Zr4Pt4PbGeSn2 (space group Cm) by PBEsol → formation enthalpy -0.97 eV atom⁻¹
GeTe3 (space group P4/mmm) by SCAN → V/N 29.2 A^3/atom
V2Pd (space group P4/nmm, No. 129), at a pressure of 6 GPa by LDA → V/N 12.8 A^3/atom
Al5AgSe8 (space group F-43m, No. 216) by PBEsol (remark: doubtful) → static dielectric constant 13.6
ordered KSe0.75S0.25 (space group P3m1, No. 156) by HSE06 → crystal density 2.610 g cm⁻³, ⟨dNN⟩ 2.839 Å, lattice constant a 5.228 Å, lattice constant c 11.43 Å, avg. NN distance at the K site (6 neighbors) 3.348 Å
GaBAs2 (space group P3m1), -1.2% biaxial strain in the (0001) plane by PET-OMAD-S+D3(BJ) (machine-learned potential) → direction-averaged lattice contribution to the thermal conductivity at 300 K 38.63 W/mK, lattice thermal conductivity perpendicular to the c axis at 300 K 44.22 W/mK, c-axis lattice thermal conductivity at 300 K 27.45 W/mK, average κL at 300 K (isotopically pure) 39.21 W/mK
BaZnGa2Al (space group I-4m2) by r2SCAN → V/N 22.1 A^3/atom
BaSrPdAg (space group Amm2, No. 38), (001) in-plane biaxial strain of -2% by PBEsol (remark: without LO-TO splitting) → maximum zone-center phonon frequency (no LO-TO splitting) 130 1/cm